[RPBE//r2SCAN+rVV10] fluorine-terminated TiN(111) with fluorine on every site that the next nitrogen layer would occupy, reaction F* + MoCl5 → Cl* + MoFCl4, simulation cell cross-section 0.93 nm² (remark: not checked against measurements): reaction energy (from the separated reactants to the adsorbed products) = 0.68 eV, reaction energy (from the separated reactants to the separated products) = 0.08 eV, desorption energy of the gaseous product = -0.59 eV